Simulation summary

When electrons in CdH10C8O12 in P-1 is calculated with HSE06 + spin-orbit coupling, the highest power factor over relaxation time (300 K) is 11 ×10¹⁰ W/(m K² s), the highest power factor over relaxation time (600 K) is 14 ×10¹⁰ W/(m K² s) and the highest power factor over relaxation time (900 K) is 15 ×10¹⁰ W/(m K² s).